| formula | case | method | remark | 2D stiffness coefficient C11 of a single layer [N/m] | 2D stiffness coefficient C12 of a single layer [N/m] |
|---|---|---|---|---|---|
| a bilayer of MoSSe (Se-Mo-S from the bottom) on MoSSe (S-Mo-Se from the bottom) sliding from AbA BcB to AbA CaC stacking | under a vertical pressure of 8 GPa, sites lettered from the bottom, anions in capitals | LDA | not checked against measurements | 135.2 | 29.4 |
| bilayer In2S3 in the α-In2Se3 structure, fourfold sides pointing away from the interface, on the sliding path from AbBcA BaCcB to AbBcA CbAaC stacking | at -2% biaxial strain, sites lettered from the bottom, anions in capitals | LDA | not checked against measurements | 92.4 | 40.2 |